Calculated properties

| crystal | symmetry | system | method | remark | result |
|---|---|---|---|---|---|
| GaBP₂ | P3m1 | zinc-on-boron substitution (site 2 of 2), 1 in 8 | r2SCAN | - | energy of substitution 0.11 eV |
| triclinic ordered Mg$_{0.75}$Zn$_{0.25}$Ga | P$\bar{1}$, triclinic | point defect V$_{Zn}^{0}$, 32-atom cell | r2SCAN | - | DOS near E$_{F}$ (about ±0.4 eV) 0.330 states/eV per atom |
| rhombohedral Al$_{3}$As$_{4}$Ga$_{2}$P | R3m, rhombohedral | (11$\bar{2}$0)-oriented surface, 8.0 Å film | r2SCAN+rVV10 | - | surface energy γ 0.94 J/m2 |
| rhombohedral Ag$_{4}$AlMg$_{3}$ | R$\bar{3}$m, rhombohedral | point defect V$_{Ag}^{0}$ (14-fold site), 32-atom cell, from the pure elements | SOGGA | doubtful: it includes the strain energy of another functional's geometry | formation energy E$_{f}$ 1.02 eV |